compound; space group; system; method; remark; specific surface energy [J m-2]
cubic TiRuAgAl; #216; (110)-oriented surface, 8.9 Å thick film; PET-OMAD-S (machine-learned potential); -; 1.62
orthorhombic ordered Cd0.5Zn0.5O; #31; (010)-oriented surface, 18.3 Å thick film; PBE; doubtful: it includes the strain energy of another functional's geometry; 1.93
orthorhombic TaNb2N3; #38; (010)-oriented surface, 5.9 Å thick film; r2SCAN; -; 3.22
full-Heusler NbFe2Al; Fm-3m; (110) surface, 4.2 Å film; PBE; doubtful; 2.49
HfSiO4; Cmmm; (010) surface, 9.8 Å film; PBE; -; 1.34
CoNiGeSi; Pmm2; (110) surface, 4.4 Å film; LDA; doubtful: it includes the strain energy of another functional's geometry; 1.42
rhombohedral Li2HCl; #166; (11-20)-oriented surface, 8.3 Å thick film; PW91; doubtful: it includes the strain energy of another functional's geometry; 0.25
trigonal GeSi4C; #156; (11-20)-oriented surface, 7.3 Å thick film; PET-MAD-S 1.6 (machine-learned potential); -; 1.32